Simulation summary

According to DFT (r2SCAN), Sr3ZnO4 [Amm2] (remark: doubtful: two programs disagree under PBEsol) has a formation enthalpy of -2.44 eV per atom. According to MACE-MPA-0 (machine-learned potential), Pd5PbGe [P4/mmm] has a formation enthalpy of -0.38 eV per atom. According to DFT (r2SCAN), CuCo7Nb3Ti [R3m] (remark: doubtful: it includes the strain energy of another functional's geometry) has a formation enthalpy of -0.01 eV per atom. At the DFT (PBEsol) level, Al5Co2Nb [I4/mmm] shows a formation enthalpy of -0.52 eV per atom. According to DFT (PBEsol), Al2PtPdY4 [Pmm2] has a formation enthalpy of -0.72 eV per atom. At the r²SCAN+D3(BJ)-ATM level, C13H10N4O5 [C2] shows a formation enthalpy of -0.18 eV per atom. According to hybrid DFT (HSE06), Ta3Rh [Cmcm] has a formation enthalpy of -0.29 eV per atom. According to hybrid DFT (HSE06), K2SCl4Br2 [I4/mmm] has a formation enthalpy of -0.92 eV per atom. At the DFT (PBEsol) level, AcLi2NaP2 [P-3m1] shows a formation enthalpy of -0.91 eV per atom. According to rMS-RPBEl, NiMnSrAs2 [I-4m2] (remark: doubtful: it includes the strain energy of another functional's geometry) has a formation enthalpy of -0.65 eV per atom. At the SOGGA level, C16H48Ge4Al2P2 [P-1] (remark: doubtful: it includes the strain energy of another functional's geometry) shows a formation enthalpy of -0.16 eV per atom. According to r²SCAN+SOC, GaZnAg6 [P4/mmm] has a formation enthalpy of 0.01 eV per atom. According to TPSS, YZn2O6 [P-31m] (remark: doubtful: it includes the strain energy of another functional's geometry) has a formation enthalpy of -0.98 eV per atom. At the DFT (PBEsol) level, Mg2C3 [C2/m] shows a formation enthalpy of 0.20 eV per atom. When Mg2C3 (Pnnm) is measured, the formation enthalpy is 79.5 kJ/mol (298 K). According to MS-PBEl, Cd3Mg4Se5Te2 [R3m] (remark: doubtful: it includes the strain energy of another functional's geometry) has a formation enthalpy of -0.80 eV per atom. At the mBEEF level, RuCu3Al6 [P3m1] (remark: doubtful: it includes the strain energy of another functional's geometry) shows a formation enthalpy of -0.41 eV per atom.